1. Ba2AlAs (Amm2): GGA-PBEsol density of states within about 0.2 eV of the Fermi level 0.572 states/eV per atom, mean Fermi velocity 2.854 10⁵ m/s